First-principles data

1. CuSnO₂ (space group P4mm), free-standing 2D crystal, 1 layer: r²SCAN+D3(BJ) (remark: doubtful) work function 5.1 eV
2. CaPd₂As₂, thin (100)-oriented layer, about 9 Å thick (on the ordered crystal's own axes), with Si for the outermost As: LDA work function 4.3 eV
3. Mn3Si (space group Fm-3m), (110) surface, 6.0 Å film: r2SCAN (remark: doubtful) work function 4.7 eV
4. WSiC₂(112̄0) slab (space group P6₃mc), 7.8 Å film: PBE work function 4.6 eV